Calculated properties

MnCo2B4 (space group Immm), spins 90° spiral | DFT (PBEsol) | largest single-site spin moment (m_max) 1.385 μB | energy relative to the ferromagnetically initialized state 8.012 meV per Mn atom | average DOS within approximately ±0.4 eV of the Fermi level 0.460 states/eV per atom
AlGaPSb (space group P3m1), under +1.12% shear between [0001] and [11-20] | r2SCAN+D3(BJ) | E_strained − E_unstrained 0.276 meV atom⁻¹ | shear stress τ 0.328 GPa